Simulation summary

RPBE//rev-vdW-DF2 predicts that the reaction W((CH3)3CN)2(N(CH3)2)2(g) + H2(g) → W(s) + 2 CH3C(CH2)CH3(g) + 2 CH3NCH2(g) + 2 NH3(g) (remark: this method missed its lab check, putting depositions too far uphill) has an electronic energy change of the reaction, ΔE of 1.38 eV, a ΔG at 200 °C with each gas at 1 bar of -1.95 eV, a ΔG at 300 °C with each gas at 1 bar of -2.62 eV and a ΔG at 400 °C with each gas at 1 bar of -3.27 eV.
GGA-PBEsol gives randomly placed Al atoms on Rh sites in RhAl in Pm-3m (6.1 per 100 lattice sites, or 12% of the Rh sites) a d_min(Rh–Rh) of 2.93 Å, a minimum Rh–Al nearest-neighbor distance of 2.47 Å and a d_min(Al–Al) of 2.60 Å.
r²SCAN+rVV10 predicts that a gain peak (mostly the Si-H stretch of SiH bonded to two Ge and Si) in the infrared difference spectrum (after less before, reacting groups only, field normal to the surface, 20 cm-1 line width) of the step SiH4(g) → SiH3* + H* (at the two atoms of one dimer (bare Si and bare Si)) on clean Si0.25Ge0.75(001)-2×1 (2.5 nm² cell) (remark: the product may have lower forms) has a harmonic normal-mode frequency of 2152 1/cm.
r²SCAN with semicore states predicts that an In atom (bonded to 6 O at 2.10 to 2.26 Å) in amorphous In-Zn oxide (In:Zn = 5:1) (defect-free, quenched sample 1) (remark: such values missed their lab check, which had only other elements; a learned potential made the glass) has an indium-115 quadrupolar coupling C_Q of 70 MHz.
LDA predicts that titanium-doped tetragonal-phase ZrO2 (P42/nmc), doping level 6.25% of cation sites (clamped to the polar phase's (111) plane at -1% biaxial strain, in its own lowest orientation, one quasi-random Zr30Ti2O64 cell) (remark: not checked against measurements) has a calculated band gap (counting any defect levels) of 3.37 eV.
a collision-limit estimate on ωB97M(2)//PBE0-D3(BJ) predicts that the gas-phase reaction GaMe → Ga + Me (remark: not checked against measurements) has a log10 of the upper-bound first-order rate constant (s⁻¹) in the high-pressure limit at 200 °C of -13.3, a log10 of the upper-bound first-order rate constant (s⁻¹) in the high-pressure limit at 300 °C of -8.2 and a log10 of the upper-bound first-order rate constant (s⁻¹) in the high-pressure limit at 400 °C of -4.6.
r²SCAN+rVV10 gives an unsupported 8-cation-layer (011) slab cleaved from ferroelectric o-HfO2 (Pca21) (polar axis c, 1×2 cell, with 1 × (OH⁻ added on the positive face and H⁺ added on the negative face) per 74 Å² cell) (remark: not checked against measurements) a layer-averaged bond length for cation layer 1 (layer 1 at the positive polar face) of 2.072 Å, a layer-averaged bond length for cation layer 2 (layer 1 at the positive polar face) of 2.135 Å, a layer-averaged bond length for cation layer 3 (layer 1 at the positive polar face) of 2.124 Å, a layer-averaged bond length for cation layer 4 (layer 1 at the positive polar face) of 2.128 Å, a layer-averaged bond length for cation layer 5 (layer 1 at the positive polar face) of 2.125 Å and a layer-averaged bond length for cation layer 6 (layer 1 at the positive polar face) of 2.126 Å.
r²SCAN predicts that Os substituting for Ga (Os_Ga) in β-Ga2O3 (in its lowest form at each charge) (remark: not checked against measurements) has a (2+/1+) CTL above the VBM of 1.22 eV, a pressure coefficient of the (+2/+1) transition level relative to the valence band maximum of -2 meV/GPa and a pressure derivative of the (+2/+1) level depth below the conduction-band minimum of 47 meV/GPa.
ωB97X-D3(BJ) gives the gas-phase ligand-exchange reaction Rh(CH2CHCH2)3 + Al(CH3)2Cl → Rh(CH2CHCH2)2Cl + Al(CH2CHCH2)(CH3)2 a first reactant's reacting Rh–C bond length of 2.13 Å, a first-reactant Mayer bond order for the Rh–C bond that undergoes reaction of 1.77, a first reactant's Hirshfeld charge on rhodium of 0.39 e, a d(Al–Cl) of the reacting bond in the second reactant of 2.11 Å, a Mayer bond order in reactant 2 of the Al–Cl bond involved in the reaction of 1.14 and a charge on the aluminum centre in the second reactant by Hirshfeld partitioning of 0.58 e.
transition-state theory on ωB97M-V//r²SCAN+rVV10 predicts that the reaction F* + HfCl4 → Cl* + HfFCl3 on Al2O3 (amorphous, 7.2 surface F per nm²) (1.11 nm² cell, gas at 10 Pa) (remark: not checked against measurements; one patch of a glass that a learned potential made; other bonds change too; the slab has a lower form; with estimated vibrations) has an EA (Arrhenius) for volatile product desorption at 250 °C of 1.56 eV and a log10 of the first-order rate constant for desorption of the gaseous product in s⁻¹ at 250 °C of 3.3.
PBE0-D3(BJ)//ωB97X-D3(BJ) gives the gas-phase dissociative electron attachment e⁻ + GeH(OMe)3 → Ge(OMe)3 + H⁻ (remark: not checked against measurements) a thermodynamic threshold energy at 0 K of 2.73 eV.
r²SCAN-D4//PBE0-D3(BJ) predicts that the gas-phase reaction HfF4(SMe2) → HfF4 + Me2S (remark: not checked against measurements) has a bond dissociation enthalpy (BDE) at 298 K of 74.5 kJ/mol.
rev-vdW-DF2 predicts that the reaction OH* → H* + O* on Si-terminated IrSi(011) (axes b < a < c) (remark: not checked against measurements) has an energy of reaction with all species adsorbed separately of 1.06 eV.
optB88-vdW//rev-vdW-DF2 predicts that NH/NbSi2(10-12) adlayer system with Si termination (1.53 nm² cell) (remark: not checked against measurements; the surface itself rearranges; lies above a mixture of thinner and denser layers in rev-vdW-DF2) has an average formation energy per adsorbate at a coverage of 11.7 nm⁻², relative to gas-phase NH3 and H2 of -0.64 eV.
ωB97X-D3(BJ) predicts that the gas-phase ligand-exchange reaction NbCl5 + AlI3 → NbCl4I + AlClI2 has a r(Nb–I) for the bond formed in the first product of 2.60 Å, a first-product Mayer bond order for the newly created Nb–I bond of 1.27 and a q_Nb (Hirshfeld, product 1) of 0.68 e.
r²SCAN+rVV10 gives a lone Si ad-atom on Ti(0001) (remark: not checked against measurements) an adsorption energy referenced to the isolated gas-phase atom (negative if bound) of -5.058 eV.
GGA-PBEsol gives polar orthorhombic (Pca21) HfO2 with Ca on 3.12% of the cation sites and compensating vacancies on 1.56% of the O sites ((001) film at -2% biaxial strain, one quasi-random Hf31CaO63 cell, uniform polarization reversal with the polar and spacer layers swapping roles) (remark: not checked against measurements) an energy barrier for polarization reversal of 74.9 meV per formula unit, an E_reversed − E_initial (dopants fixed in place) of 23.9 meV per formula unit and a Ps = ΔP/2 along the c axis of 55.8 μC/cm².
rev-vdW-DF2 gives adsorbed SiF3I on Co/Si-terminated CoSi(100) a d_min(I–Co), adsorbate I to surface Co of 2.60 Å, a d(F–Si) in the adsorbate of 1.58 Å and a d(Si–I) in the adsorbate of 2.46 Å.
r²SCAN predicts that decohesion at a (100) layer of tin atoms substituting for copper in Cu in #225 (3.92 Sn per nm² or 1 per 4 primitive cells of the plane, neutral cell, cut between atomic planes 1.79 Å apart) has a tensile stress across the cleavage plane when rigidly opened by 2.2 Å of 3.61 GPa.
transition-state theory with Eckart tunneling on ωB97M-V//ωB97X-D3(BJ) predicts that the gas-phase ligand-exchange reaction MoOF4 + AlH3 → MoH(O)F3 + AlH2F (remark: not checked against measurements; in ωB97M-V at 300 °C it's limited by collisions, so only an upper bound; overstated, as the saddle lies below the reactants; the pair may be trapped as a complex) has a log10 of the high-pressure-limit rate constant (cm³ molecule⁻¹ s⁻¹) at 100 °C of -9.4, a log10 of the high-pressure-limit rate constant (cm³ molecule⁻¹ s⁻¹) at 200 °C of -9.3, a log10 of the high-pressure-limit rate constant (cm³ molecule⁻¹ s⁻¹) at 300 °C of -9.3 and a log10 of the high-pressure-limit rate constant (cm³ molecule⁻¹ s⁻¹) at 400 °C of -9.2.
transition-state theory on ωB97M-V//r²SCAN+rVV10 gives the reaction Ge-H* + SiMe3(NMe2) → Ge-NMe2* + SiHMe3 (SiMe3(NMe2) = (dimethylamino)trimethylsilane) on H/Ge(100)-(2×1) at one H per dimer atom (1.28 nm² cell, gas at 10 Pa) (remark: r2SCAN+rVV10 missed its lab check on sticking probabilities; with estimated vibrations) a log10 of the net rate per site in s⁻¹ at 150 °C, ignoring competing reactions of -17.7, a log10 of the net rate per site in s⁻¹ at 250 °C, ignoring competing reactions of -14.6, a log10 of the net rate per site in s⁻¹ at 350 °C, ignoring competing reactions of -12.6 and a log10 of the net rate per site in s⁻¹ at 450 °C, ignoring competing reactions of -11.1.
LAK ΔSCF on r²SCAN geometries predicts that an O atom (neighbours Ga at 1.86 Å (which has 5 O), Ga at 1.89 Å (5 O), Zn at 1.98 Å (5 O); 3.01 Å from the defect) at interstitial H (charge -1; as H on metal; nearest metals Ga at 1.6 Å, Ga at 2.4 Å, Ga at 2.9 Å, Ga at 3.0 Å and Zn at 3.1 Å) in amorphous Ga-Zn-O with Ga:Zn = 5:1 (remark: not checked against measurements; a learned potential made the glass; usually not the lowest form at this charge; without the cell's charged background, about 0.2 eV higher per unit of positive charge) has an O 1s chemical shift in binding energy, referenced to the average of all O sites in the defect-free film of -0.62 eV.
DD-PBE0 predicts that substitutional N on the O site in amorphous In-Zn-O (In:Zn = 1:3) (at an O site originally bonded to Zn at 2.02 Å, In at 2.11 Å, In at 2.11 Å, In at 2.45 Å) (remark: a learned potential made the glass; not checked against measurements, and a related check on crystals missed; a single hole may be bound too weakly; one site in one model) has a U_eff of 0.24 eV.
RPBE gives a lone Cu adatom on the Pb-alloyed Ru(0001) surface, with Pb in 25% of top-layer sites (remark: the same calculation in r2SCAN+rVV10 missed its lab check on metal adatoms; the added element's arrangement is assumed) an adsorption energy referenced to the isolated gas-phase atom (negative if bound) of -2.497 eV.
HSE06-D3(BJ)//r²SCAN+rVV10 predicts that the reaction O-WF5* + NH3 → O-WF4(NH2)* + HF (co-reactant's ligand exchange; following O-H* + WF6 → O-WF5* + HF; the grafted W is bonded to one O of the surface) on α-cristobalite SiO2(101) with 4.9 single silanols per nm² (1.63 nm² cell) (remark: r2SCAN+rVV10 missed its lab check on barriers; a higher saddle may lie on the way; a lower path may exist; other bonds change too) has an Ea,overall incl. desorption (largest energy increase from any state to a later one) of 1.12 eV.
r²SCAN+rVV10 gives the reaction Ni(hfac)* + Hhfac(g) → Ni(hfac)2* + 0.5 H2(g) at the added Ni atom (originally bonded to 3 Ni) on adatom-bearing Ni(111) (1.30 nm² cell) (remark: not checked against measurements; crowded by its periodic images) a ΔE of ligand uptake of -2.76 eV.
GGA-PBEsol predicts that polar orthorhombic (Pca21) ZrO2 with Mg on 3.12% of the cation sites and compensating vacancies on 1.56% of the O sites ((111) film at +2% biaxial strain, one quasi-random Zr31MgO63 cell) (remark: not checked against measurements) has a cell parameter a of 5.296 Å, a lattice constant b of 5.092 Å and a c-axis lattice constant of 5.107 Å.
r²SCAN gives an O atom (bonded to 2 Ga and 1 Zn; 3.03 Å from the defect) at an O vacancy holding one H (charge +1; as H on metal; the missing O was bonded to 2 Ga and 1 Zn; nearest metals Ga at 1.7 Å, Ga at 1.8 Å, Zn at 3.4 Å, Ga at 3.9 Å and In at 3.9 Å) in a-InGaZnO4 (low density, 5.24 g/cc) (remark: not checked against measurements; a learned potential made the glass; without the cell's charged background, about 0.2 eV higher per unit of positive charge; with the core hole its sign may differ) an initial-state chemical shift of the O 1s binding energy from its mean in the defect-free film of 0.13 eV and a defect-induced initial-state shift in the O 1s binding energy of the same atom of 0.15 eV.
r²SCAN + T-matrix and Boltzmann transport predicts that a Ge substitutional (Ge_C) in cubic diamond (C) (neutral, 1e20 defects/cm³) (remark: this method missed its lab check) has a lattice thermal conductivity suppression (1 − κL/κL,0) at 300 K of 75 % and an extra thermal resistivity at T = 300 K of 1.3 m K/kW.
DD-PBE0 on HSE06 geometries gives Ti on Si's site in 4H-SiC in P63mc (4H polytype, charge -1, spin 1/2, on the quasi-cubic site of Si, about C1 symmetry, nucleus: Si with 4 C at 1.84 to 1.91 Å, 3.02 Å from the atom with the most spin) (remark: not fully relaxed; sensitive to the k-mesh; rough, as it's sensitive to the k-mesh; the isotropic part lacks core polarization) a Si-29 contact hyperfine constant of -48.1 MHz and an A_dip(²⁹Si) (A∥ = A_iso + 2A_dip) of -0.97 MHz.
CCSD(T)//PBE0-D3(BJ) gives the gas-phase reaction SeHEt → SeH2 + C2H4 (remark: not checked against measurements) a HTS − H_reactants at 298 K, single step of 251.0 kJ/mol.
scalar-relativistic r²SCAN gives an isolated pair of neutral Ar and Pt atoms (lowest electronic state found, classical scattering by the repulsive part of the potential, Ar striking Pt at rest, by laboratory energy) (remark: not checked against measurements) a Sn at 120 eV of 142 eV Å², a Sn at 361 eV of 271 eV Å², a Sn at 1205 eV of 500 eV Å² and a Sn at 3614 eV of 776 eV Å².